First-principles data

HSE03 predicts that a nanosheet of iron monotelluride (remark: doubtful: this k-mesh is coarse for a metal) has a WF of 4.94 eV.